First-principles data

We ran PBEsol + harmonic transition-state theory on rescaled r2SCAN geometries and vibrations on diffusion of interstitial helium in IrO₂ (iridium dioxide) [#136] (∥ [001], fastest axis) (remark: not checked against measurements; rough, as the barrier is comparable to kT) and found that its log10 of the diffusion coefficient in m²/s at 100 °C is -7.7, its log10 of the diffusion coefficient in m²/s at 400 °C is -7.3, its log10 of the diffusion coefficient in m²/s at 800 °C is -7.2, its effective activation energy of diffusivity, −k_B d(ln D)/d(1/T), at 400 °C is 0.06 eV and its log₁₀ of the diffusivity prefactor in m²/s at 400 °C is -6.9.
We ran r2SCAN molecular dynamics on one impact of a neutral 25 eV Br atom on p(2×2)-reconstructed clean Si(100) with buckled dimers (normally incident on a substrate at 0 K, aimed 0.1 Å off the outermost silicon atom, along a line 0.10 Å from top-layer silicon and 1.82 Å from silicon 1.4 Å beneath the top, depths from the outermost substrate atom, negative on the vacuum side) (remark: one trajectory, not a mean) and found that its net potential-energy increase ΔE_p after 66.2 fs is 6.80 eV, its net potential-energy increase ΔE_p after 102.8 fs is 11.31 eV, its net potential-energy increase ΔE_p after 210.7 fs is 12.03 eV, its net potential-energy increase ΔE_p after 314 fs is 10.62 eV and its net potential-energy increase ΔE_p after 395 fs is 10.36 eV.
We ran HISS on a regular Si-O bond near the interface of amorphous SiO2 on β-Ga2O3(-201) (1.7 Å into the amorphous SiO2 from interface 1, total charge 0, reaction: Si-O + H2O → Si-OH + H-O) (remark: one path at one site in one model; the bonds that change differ from those named; not checked against measurements) and found that its E_a,fwd is 0.02 eV, its activation energy for the reverse reaction, E_a,r is 1.13 eV and its energy of reaction (final minus initial state) is -1.11 eV.
We ran r²SCAN on C on O's site next to Sr on Hf's site in HfO2 [Pca21] (charge +1, at a 3-fold site of O, C1 symmetry, local vibrational mode: the 2nd highest of 2, an asymmetric O-C-O stretch) (remark: its lab check passed, but had no case like this) and found that its harmonic isotopic shift Δν relative to ¹²C on ¹³C labeling of the defect's C atom is -24.7 cm-1 and its ¹⁶O → ¹⁸O isotope shift of the harmonic frequency for an O atom 1.42 Å from the defect C atom is -14.0 cm-1.
When C interstitial at the asymmetric Σ27 (1 4̄ 1)/(1̄1 4̄ 5) grain boundary in fcc Ir (35.4° misorientation) (site at rank 134 of 148 in descending stability according to a machine-learned interatomic potential, solute atoms per area 1.06 nm⁻²) is calculated with r²SCAN, the closest C-Ir approach is 1.99 Å, the C solute Bader net charge is -0.66 e and the Voronoi volume of the carbon solute atom is 8.5 Å^3.
We ran r²SCAN on an O atom (bonded to 2 In and 2 Zn; 3.26 Å from the defect) at an O vacancy (charge 0; the missing O was bonded to 2 In and 1 Ga; nearest metals Ga at 1.5 Å, In at 1.7 Å, In at 2.2 Å, Ga at 3.3 Å and Ga at 3.5 Å) in amorphous In-Ga-Zn-O (In:Ga:Zn = 1:1:2) (remark: not checked against measurements; a learned potential made the glass; with the core hole its sign may differ) and found that its O 1s binding energy shift without final-state effects, relative to the O average in the defect-free film is 0.01 eV and its defect-induced initial-state shift in the O 1s binding energy of the same atom is 0.19 eV.
We ran RPBE ΔSCF on r2SCAN+rVV10 geometries on a surface Mo atom (bonded to O and 10 Mo, and to N of the adsorbate; 0.9 Å below the adsorbate-free surface's top heavy atom; one of 2 alike) beside reacted Hf(NEtMe)4 (split into C9H24HfN3 (on Mo and O) and C3H8N (on Mo)) on Mo(110) surface with a 1/2 ML (2×1) oxygen overlayer in threefold sites (θ = 0.55 nm⁻²) (remark: its lab check passed, but had no case like this; other products may be lower) and found that its BE(Mo 3d5/2) relative to the Fermi edge with single-line experimental calibration is 227.95 eV and its Mo 3d5/2 relative binding energy (substrate line set to zero) is 0.06 eV.
When an isolated [111] wire in vacuum, 1 nm in diameter, of ScAl [#221] (24-atom Al₁₂Sc₁₂ repeat unit, axial transport at 300 K, atomic-sphere projection) is calculated with r²SCAN (remark: partly reconstructed from the ideal cut; magnetic here, unlike the bulk, perhaps spuriously; gapped, so only thermal carriers conduct and the value is very unsure), the fraction of the ballistic conductance carried by undercoordinated atoms is 76.0 %.